{"compound": "tetragonal AlLaPt", "space_group": "P4/nmm", "method": "r2SCAN meta-GGA", "ΔEf [eV atom⁻¹]": -1.10}
{"compound": "Pb3HgSnTe5", "space_group": "R3m", "method": "HSE06 hybrid DFT", "remark": "doubtful: it includes the strain energy of another functional's geometry", "ΔEf [eV atom⁻¹]": -0.33}
{"compound": "monoclinic InGaP2", "space_group": "Cm", "method": "DFT (PBEsol)", "ΔEf [eV atom⁻¹]": -0.28}
{"compound": "trigonal MoTiSi3C5", "space_group": "P3m1", "method": "optB88-vdW", "ΔEf [eV atom⁻¹]": -0.01}
{"compound": "L21 LaAg2In", "method": "HSE06 hybrid DFT", "ΔEf [eV atom⁻¹]": -0.43}
{"compound": "GaAl2B2N5", "space_group": "Cm", "method": "DFT-LDA", "remark": "doubtful: it includes the strain energy of another functional's geometry", "ΔEf [eV atom⁻¹]": -1.23}
{"compound": "monoclinic CaPdF5", "space_group": "C2/c", "method": "SevenNet-0 (machine-learned potential)", "ΔEf [eV atom⁻¹]": -2.36}
{"compound": "tetragonal CaAuN", "space_group": "P42/mmc", "method": "DFT (PBEsol)", "ΔEf [eV atom⁻¹]": -0.48}